{"formula": "amorphous indium zinc oxide with an atomic In:Zn ratio of 1:1", "case": "Zn atom (bonded to 4 O; 3.39 Å from the defect) at an O vacancy with one H 3.6 Å away (charge -1; as H on metal; the missing O was bonded to 1 In and 3 Zn; the metals nearest to the vacant site are In at 2.0 Å, Zn at 2.1 Å, In at 2.4 Å, In at 2.6 Å and Zn at 3.1 Å)", "xc": "LAK on r2SCAN geometries", "remark": "such values missed their lab check; a learned potential made the glass; it may ionize in a larger cell; metals trap two of the electrons, and in HSE06 such forms are almost never as stable as charge +1", "⁶⁷Zn NMR quadrupolar coupling parameter C_Q [MHz]": -25.6}
{"formula": "amorphous gallium zinc oxide with an atomic Ga:Zn ratio of 1:1", "case": "Zn atom (bonded to 3 O; to 4 O without the defect; 1.84 Å from the defect) at an O vacancy with one H 3.9 Å away (charge -1; as H on metal; the missing O was bonded to 3 Ga; the metals nearest to the vacant site are Ga at 1.3 Å, Ga at 1.5 Å, Zn at 1.8 Å, Zn at 3.2 Å and Zn at 3.3 Å)", "xc": "HSE06 on r2SCAN geometries", "remark": "such values missed their lab check; a learned potential made the glass; metals trap two of the electrons", "⁶⁷Zn NMR quadrupolar coupling parameter C_Q [MHz]": 23.1}
{"formula": "amorphous multicomponent oxide with In, Ga and Zn cations in a mole ratio of 2:1:2", "case": "Zn atom (bonded to 4 O; 3.50 Å from the defect) at interstitial H (charge -1; as H on metal; nearest metals Zn at 1.7 Å, Zn at 1.7 Å, In at 3.2 Å, In at 3.2 Å and Zn at 3.5 Å)", "xc": "r2SCAN meta-GGA", "remark": "such values missed their lab check; a learned potential made the glass; usually not the lowest form at this charge", "⁶⁷Zn NMR quadrupolar coupling parameter C_Q [MHz]": 21.0, "η (EFG)": 0.81}
{"formula": "amorphous gallium zinc oxide with an atomic Ga:Zn ratio of 1:2", "case": "Zn atom (bonded to 3 O; to 4 O without the defect; 2.36 Å from the defect) at an O vacancy (charge 0; the missing O was bonded to 3 Ga and 1 Zn; nearest metals Ga at 1.6 Å, Ga at 1.7 Å, Ga at 2.1 Å, Zn at 2.4 Å and Ga at 3.1 Å)", "xc": "HSE06 on r2SCAN geometries", "remark": "such values missed their lab check; a learned potential made the glass", "⁶⁷Zn NMR quadrupolar coupling parameter C_Q [MHz]": 48.9}
{"formula": "amorphous In-Ga-Zn oxide (In:Ga:Zn = 2:1:3)", "case": "Zn atom (bonded to 4 O; 3.98 Å from the defect) at an O vacancy (charge 0; the missing O was bonded to 3 In and 1 Zn; nearest metals Zn at 1.9 Å, In at 1.9 Å, In at 2.1 Å, In at 2.3 Å and Ga at 3.3 Å)", "xc": "HSE06 on r2SCAN geometries", "remark": "such values missed their lab check; a learned potential made the glass", "⁶⁷Zn NMR quadrupolar coupling parameter C_Q [MHz]": 20.7}
{"formula": "amorphous indium zinc oxide with an atomic In:Zn ratio of 1:2", "case": "Zn atom (bonded to 4 O; 2.02 Å from the defect) at an O vacancy (charge +2; the missing O was bonded to 4 Zn; nearest metals Zn at 2.0 Å, Zn at 2.4 Å, Zn at 2.8 Å, Zn at 2.8 Å and Zn at 3.1 Å)", "xc": "r2SCAN meta-GGA", "remark": "such values missed their lab check; a learned potential made the glass; includes a lasting rearrangement of the glass", "⁶⁷Zn NMR quadrupolar coupling parameter C_Q [MHz]": 29.2, "η (EFG)": 0.45}
{"formula": "amorphous In-Zn oxide (In:Zn = 1:5)", "case": "Zn atom (bonded to 4 O; 3.94 Å from the defect) at an O vacancy (charge +2; the missing O was bonded to 4 Zn; nearest metals Zn at 1.9 Å, Zn at 1.9 Å, Zn at 2.1 Å, Zn at 2.3 Å and Zn at 3.4 Å)", "xc": "LAK on r2SCAN geometries", "remark": "such values missed their lab check; a learned potential made the glass; includes a lasting rearrangement of the glass", "⁶⁷Zn NMR quadrupolar coupling parameter C_Q [MHz]": 25.4}
{"formula": "amorphous multicomponent oxide with In, Ga and Zn cations in a mole ratio of 1:1:2", "case": "Zn atom (bonded to 4 O; 3.50 Å from the defect) at interstitial H (charge -1; as a hydroxyl; nearest metals Ga at 2.3 Å, Zn at 2.4 Å, In at 3.0 Å, Ga at 3.1 Å and In at 3.1 Å)", "xc": "r2SCAN meta-GGA", "remark": "such values missed their lab check; a learned potential made the glass; it may ionize in a larger cell; metals trap two of the electrons, and in HSE06 such forms are almost never as stable as charge +1", "⁶⁷Zn NMR quadrupolar coupling parameter C_Q [MHz]": -14.3, "η (EFG)": 0.56}